DFT results

r2SCAN meta-GGA predicts that the (1 0 0) face of Sc4Hf3ZrFe16 (P-43m) has a surface energy σ of 2.39 J/m2. r2SCAN meta-GGA gives the (0001) face of CoGa2Al6 (P-62m) (spin polarisation off) a surface energy σ of 0.92 J/m2. r2SCAN meta-GGA gives the (02-21) surface of Ca3Ga2Ge4O14 (P321) a surface energy σ of 1.23 J/m2. r2SCAN meta-GGA predicts that the (001) surface of Hf2GeSi3 (Amm2) has a surface energy σ of 1.51 J/m2. r2SCAN meta-GGA predicts that the (1 0 1) face of Ca3YSc8O16 (Pm) has a surface energy σ of 1.39 J/m2. r²SCAN+rVV10 gives the (1 1 1) face of Pt9As8 (Fm-3m) a surface energy σ of 1.05 J/m2. r2SCAN meta-GGA gives the (10-11) face of Pd4Bi (R-3m) a surface energy σ of 1.16 J/m2. r2SCAN meta-GGA predicts that the (1 0 0) face of Tl3PaF8 (Pm-3m) has a surface energy σ of 0.20 J/m2. r2SCAN meta-GGA gives the (1 1 0) face of Sr2GaNbO6 (I4/m) a surface energy σ of 1.29 J/m2. r2SCAN meta-GGA predicts that the (111) surface of Th (Fm-3m) has a surface energy σ of 1.11 J/m2. r2SCAN meta-GGA gives the (1 1 0) face of Nd5NSe4 (P-1) a surface energy σ of 0.57 J/m2. r²SCAN+rVV10 gives the (100) surface of Rb5Gd2Sc3O10 (Cmcm) a surface energy σ of 1.00 J/m2. r2SCAN meta-GGA gives the (01-12) surface of Sr5Ta4O15 (P-3m1) a surface energy σ of 1.14 J/m2. r2SCAN meta-GGA gives the (1 0 1) face of Ta2NbCo3Si3 (Pnma) (spin polarisation off) a surface energy σ of 2.98 J/m2. r2SCAN meta-GGA gives the (11-21) face of Tc2MnPd3 (P-62m) a surface energy σ of 1.91 J/m2. r2SCAN meta-GGA gives the (1 1 1) face of full-Heusler Co2HfGa a surface energy σ of 2.56 J/m2. r²SCAN+D3 gives the (0 1 0) face of Li2ZrSnS4 (P2/c) a surface energy σ of 0.42 J/m2. r2SCAN meta-GGA predicts that the (1 0 0) face of C15 ZrZn2 (Fd-3m) has a surface energy σ of 1.80 J/m2. r²SCAN+rVV10 gives the (1 1 0) face of ordered In0.5Al0.5N (Pna2_1) a surface energy σ of 2.10 J/m2. r²SCAN+rVV10 predicts that the (0 1 0) face of CsAgZrTe2S (Cmcm) has a surface energy σ of 0.40 J/m2. r2SCAN meta-GGA predicts that the (110) surface of MnHf2O5 (Cmcm) has a surface energy σ of 0.98 J/m2. r2SCAN meta-GGA predicts that the (1 0 1) face of TaPt2 (Pnma) has a surface energy σ of 2.07 J/m2. r2SCAN meta-GGA gives the (110) surface of cubic BaF2 (Fm-3m) a surface energy σ of 0.46 J/m2. When BaF2 (fluorite, Fm-3m) is measured, the surface energy is 0.28 J/m² (controlled cleavage). r2SCAN meta-GGA predicts that the (1 0 0) face of TiSi17N24 (Pm) (remark: may be polar) has a surface energy σ of 2.04 J/m2.